DFT results

* ZrSn3S5Se3 in P3m1, Te_S center (site 3 of 5), 1 of 15 replaced: rVV10 theoretical largest gap near EF 0.408 eV, theoretical HOMO-LUMO energy gap ΔEHL 0.408 eV